SiO2(101) surface (α-cristobalite) bearing 4.9 OH/nm² as single silanols, reaction O-SbCl2* + Te(SiMe3)2 → O-SbCl(Te(SiMe3))* + SiMe3Cl (ligand swap with a co-reactant; following O-H* + SbCl3 → O-SbCl2* + HCl; the grafted Sb is bonded to one O of the surface), 1.63 nm² surface cell by ωB97M-V//r²SCAN+rVV10 (remark: not checked against measurements) → energy of adsorption before reaction, with negative values for bound states -1.06 eV, reaction energy after desorption of the gaseous product, relative to the separated reactants -0.42 eV, E(separated products, best site found) − E(separated reactants) -0.80 eV, E_rxn with the gaseous product still adsorbed, relative to the separated reactants -1.21 eV, E_des of the gaseous product 0.79 eV